C14H13N3O4S (No. 2); r2SCAN+rVV10; mean Bader charge (C) 0.04 e; mean Bader charge (H) 0.11 e; mean Bader charge (O) -0.94 e; mean Bader charge (N) -0.46 e; mean Bader charge (S) 3.16 e